Computed values

r2SCAN+rVV10 gives the 180° DW on (112̄0) in wurtzite-type BeO (armchair-type inversion domain boundary, (0001) biaxial strain +4%) (remark: not checked against measurements) a wall energy of 219.2 mJ/m², a barrier for the whole wall to move one step of 249.2 mJ/m², a field that removes the barrier for the whole wall to move at 0 K of 30 MV/cm and a change in polarization across the wall of 227.7 μC/cm².
r²SCAN predicts that the 180° domain wall on (100) in polar orthorhombic (Pca21) HfO2 (with the tetragonal pattern reversed and the polar layers in register) (remark: not checked against measurements) has a wall energy of 290.7 mJ/m², a barrier for the whole wall to move one step (with oxygen crossing the cation plane) of 28.5 mJ/m² and a change in polarization across the wall (with oxygen crossing the cation plane) of 138.7 μC/cm².